Simulation summary

[DFT (PBEsol)] Fr2NaLiSe2 (P-4m2), -3% uniaxial strain along [100]: calculated lowest direct bandgap = 1.858 eV
[vdW-DF2] HfHgCu2S3Se (Cm): calculated lowest direct bandgap = 0.435 eV
[HSE06+D3(BJ)] Ti2Cl3Br3 (Amm2), +3% biaxial strain in the (010) plane, other dimensions held: calculated lowest direct bandgap = 1.658 eV
[HSEsol] Na2BrI (R-3m): calculated lowest direct bandgap = 4.277 eV, relative energy E_rel (reference: Imma structure) = -5.64 meV/atom
[HSE06 hybrid DFT] SnGe4Te5 (C2/m): calculated lowest direct bandgap = 0.199 eV
[DFT (PBEsol)] ZnNa2Br4 (Cmmm), biaxially strained by +1% in the (001) plane: calculated lowest direct bandgap = 3.213 eV
[HSE06 hybrid DFT] La5KS8 (I-4): calculated lowest direct bandgap = 2.840 eV
[HSE06@PBE] H6InGaN2F6 (Cm): calculated lowest direct bandgap = 6.782 eV